Computed values

At the GGA-PBEsol level, SbB2P3 (No. 63) shows a volume per atom of 18.8 Å^3/atom.

At the AM05 level, ThCr2Si2-type BaRh2As2 (uniaxial strain ∥ [100]: +2%) shows a volume per atom of 20.8 Å^3/atom.

At the SevenNet-0 (machine-learned potential) level, SnWO5 (No. 6) shows a volume per atom of 14.3 Å^3/atom.

According to PET-OMAD-S (machine-learned potential), CSi3 (No. 143) has a volume per atom of 14.6 Å^3/atom.

At the PBE+U level, Cs2Mn3PbF12 (R-3m) shows a volume per atom of 18.1 Å^3/atom.

According to PET-OMat-S (machine-learned potential), Au3Cu3Sn2 (No. 38) has a volume per atom of 17.5 Å^3/atom.

According to GGA-PBEsol, In5GaN6 (No. 8) has a volume per atom of 14.7 Å^3/atom.

According to SevenNet-0 (machine-learned potential), ordered Ge0.5Si0.5O2 (No. 20) has a volume per atom of 16.1 Å^3/atom.

According to rev-vdW-DF2, tungsten trisulphide (WS3) (No. 113) has a volume per atom of 30.9 Å^3/atom.

At the RPBE+D3 level, Ga4As3N (No. 215) shows a volume per atom of 20.2 Å^3/atom.

According to GGA-PBE, CuAl3 (No. 123) has a volume per atom of 15.1 Å^3/atom.

According to r²SCAN, 2H-Si0.5Ge0.5 (biaxially strained by +1.5% in the (0001) plane) has a volume per atom of 22.0 Å^3/atom.

According to PET-MAD-S 1.6 (machine-learned potential), Mg5Cd2O7 (No. 139) has a volume per atom of 10.7 Å^3/atom.

At the GGA-PBEsol level, RhCo (No. 166) shows a volume per atom of 12.2 Å^3/atom.

According to GGA-PBE, Zn4SSeTe2 (No. 156) has a volume per atom of 25.7 Å^3/atom.

At the PBE+U level, Li4Mn3O8 (No. 166) shows a volume per atom of 9.6 Å^3/atom.